- a-InGaZnO₄ (cooling rate 3 K/ps), Zn atom (bonded to 4 O; 3.70 Å from the defect) at an O vacancy holding two H (charge +2; as one H on metal and a hydroxyl; the missing O was bonded to 2 In and 2 Zn; nearest metals In at 2.1 Å, In at 2.1 Å, Zn at 2.2 Å, Zn at 2.5 Å and Ga at 3.4 Å): r2SCAN meta-GGA (remark: such values missed their lab check; a learned potential made the glass) ⁶⁷Zn NQCC (C_Q) -25.6 MHz, electric field gradient asymmetry parameter 0.53
- In-Ga-Zn oxide (amorphous, 2:1:3 metal atomic ratio), Zn atom (bonded to 4 O; 3.83 Å from the defect) at interstitial H (charge -1; as H on metal; nearest metals In at 1.9 Å, In at 2.0 Å, In at 3.0 Å, Zn at 3.5 Å and Zn at 3.6 Å): HSE06 on r²SCAN geometries (remark: such values missed their lab check; a learned potential made the glass; usually not the lowest form at this charge; includes a lasting rearrangement of the glass) ⁶⁷Zn NQCC (C_Q) 40.1 MHz
- indium zinc oxide (amorphous, 1 In per 5 Zn), Zn atom (bonded to 4 O; 2.42 Å from the defect) at interstitial H (charge +1; as a hydroxyl; nearest metals Zn at 2.4 Å, Zn at 2.4 Å, Zn at 2.6 Å, Zn at 2.6 Å and In at 2.7 Å): r2SCAN meta-GGA (remark: such values missed their lab check; a learned potential made the glass) ⁶⁷Zn NQCC (C_Q) -14.2 MHz, electric field gradient asymmetry parameter 0.41
- indium zinc oxide (amorphous, 1 In per 2 Zn), Zn atom (bonded to 4 O; 3.43 Å from the defect) at interstitial H (charge -1; as a hydroxyl; nearest metals Zn at 2.5 Å, Zn at 2.7 Å, In at 2.8 Å, Zn at 2.8 Å and In at 3.1 Å): HSE06 on r²SCAN geometries (remark: such values missed their lab check; a learned potential made the glass; it may ionize in a larger cell; metals trap two of the electrons, and in HSE06 such forms are almost never as stable as charge +1; includes a lasting rearrangement of the glass) ⁶⁷Zn NQCC (C_Q) 21.8 MHz
- In-Ga-Zn oxide (amorphous, 1:3:6 metal atomic ratio), Zn atom (bonded to 4 O; 2.45 Å from the defect) at an O vacancy holding two H (charge +2; as one H on metal and a hydroxyl; the missing O was bonded to 4 Zn; nearest metals Zn at 1.8 Å, Zn at 2.1 Å, Zn at 2.7 Å, Zn at 2.9 Å and Ga at 3.5 Å): HSE06 on r²SCAN geometries (remark: such values missed their lab check; a learned potential made the glass) ⁶⁷Zn NQCC (C_Q) 29.1 MHz
- amorphous Ga-Zn oxide (Ga:Zn = 1:2), Zn atom (bonded to 4 O; 3.66 Å from the defect) at an O vacancy (charge 0; the missing O was bonded to 1 Ga and 2 Zn; nearest metals Ga at 1.5 Å, Zn at 1.5 Å, Zn at 1.9 Å, Ga at 3.0 Å and Zn at 3.3 Å): r2SCAN meta-GGA (remark: such values missed their lab check; a learned potential made the glass) ⁶⁷Zn NQCC (C_Q) 21.6 MHz, electric field gradient asymmetry parameter 0.35
- gallium zinc oxide (amorphous, 1 Ga per 1 Zn), Zn atom (bonded to 4 O; 3.80 Å from the defect) at interstitial H (charge +1; as a hydroxyl; nearest metals Ga at 2.4 Å, Ga at 2.5 Å, Ga at 2.6 Å, Zn at 2.9 Å and Zn at 3.1 Å): r2SCAN meta-GGA (remark: such values missed their lab check; a learned potential made the glass; includes a lasting rearrangement of the glass; the sign means little, as η is near 1) ⁶⁷Zn NQCC (C_Q) -12.9 MHz, electric field gradient asymmetry parameter 0.99
- In-Ga-Zn oxide (amorphous, 2:1:2 metal atomic ratio), Zn atom (bonded to 4 O; 3.62 Å from the defect) at interstitial H (charge +1; as a hydroxyl; nearest metals Ga at 2.5 Å, Ga at 2.5 Å, Zn at 2.6 Å, In at 2.7 Å and In at 2.7 Å): r2SCAN meta-GGA (remark: such values missed their lab check; a learned potential made the glass; includes a lasting rearrangement of the glass) ⁶⁷Zn NQCC (C_Q) 25.3 MHz, electric field gradient asymmetry parameter 0.65